Calculated properties

CoNi2Si6 (space group Immm), at 2.5 GPa
functional: GFN1-xTB (tight binding)
cell volume per atom: 14.1 Å^3/atom

ScIn2GaO6 (space group R3), -3.6% biaxial strain in the (0001) plane, other dimensions held
functional: LDA
strain energy per atom: 50.15 meV atom⁻¹
average in-plane normal stress (+ tensile, − compressive): -21.16 GPa

Hg3Ga (space group P63/mmc)
functional: PET-OMAD-S (machine-learned potential)
cell volume per atom: 22.1 Å^3/atom

TaSiCSn (space group P3m1)
functional: rev-vdW-DF2
formation energy per atom: 0.71 eV atom⁻¹

InAlPAs (space group R3m), biaxially strained by +2% in the (0001) plane
functional: PBEsol
remark: without LO-TO splitting
highest Γ-point phonon frequency: 353 cm⁻¹

zinc-blende gallium antimonide (space group F-43m)
functional: LDA
G_VRH: 34.60 GPa
VRH Young's modulus: 86.09 GPa
C11: 88.81 GPa
C12: 39.66 GPa
C44: 43.52 GPa
Hill-averaged Poisson ratio: 0.244
measured: shear modulus 34 GPa (polycrystal, 298 K), Young's modulus 76 GPa (sphalerite), C11 88.38 GPa, C12 40.23 GPa (cubic), C44 43.3 GPa (zincblende, single crystal), Poisson's ratio 0.31 (zincblende)

HfMo2CN2 (space group P-3m1)
functional: PBEsol
cell volume per atom: 10.5 Å^3/atom

TiSiO4 (space group F-43m)
functional: PBE
theoretical density: 1.834 g cm⁻³
average nearest-neighbor distance ⟨dNN⟩: 1.669 Å
cell parameter a: 7.973 Å
Ti-site bond length averaged over the 4 nearest neighbours: 1.811 Å

In2PSb (space group Cm), biaxially strained by -0.5% in the (001) plane
functional: LDA
largest P–ligand distance in the first coordination shell: 2.785 Å
(001) out-of-plane strain: 0.481 %

PbAl2ZrO6 (space group I-42m)
functional: PBEsol
CBM effective mass: 0.93 mₑ

Ge4STe3 (space group Pm), biaxially strained by +3% in the (010) plane
functional: r2SCAN+rVV10
cell parameter a: 4.440 Å
unit-cell parameter b: 4.024 Å
lattice parameter c: 12.26 Å
theoretical density: 5.374 g cm⁻³
average nearest-neighbor distance ⟨dNN⟩: 2.684 Å
d_min(S–first shell): 2.463 Å

macedonite (PTO), -1.6% uniaxial strain parallel to [110]
functional: PBEsol
cell parameter a: 3.832 Å
lattice parameter c: 4.357 Å
theoretical density: 7.865 g cm⁻³
average nearest-neighbor distance ⟨dNN⟩: 1.987 Å
d_min(Ti–first shell): 1.763 Å
largest Ti–ligand distance in the first coordination shell: 1.960 Å
measured: unstrained PbTiO3 (macedonite, tetragonal perovskite, P4mm): density 7.82 g/cm³; unstrained PbTiO3 (tetragonal perovskite (E2_1), P4mm): a = 3.9, c = 4.14 Å

molybdenum disulphide (MoS2), nanosheet, biaxially strained in plane by +3.6%
functional: LDA
strain energy per atom: 39.43 meV atom⁻¹
mean in-plane stress (σxx + σyy)/2 (negative in compression): 5.796 N/m

WMo2 (space group P-3m1), +1.2% uniaxial strain along [0001]
functional: PBEsol
remark: without LO-TO splitting
highest Γ-point phonon frequency: 241 cm⁻¹

BaPbHf2S6 (space group P4/mmm)
functional: PBE
remark: doubtful: it includes the strain energy of another functional's geometry
formation energy per atom: -1.40 eV atom⁻¹

CoNi3Si8 (space group Pmmm), +1.5% biaxial strain in the (001) plane, other dimensions held
functional: PBEsol
strain energy per atom: 6.733 meV atom⁻¹
average in-plane normal stress (+ tensile, − compressive): 5.521 GPa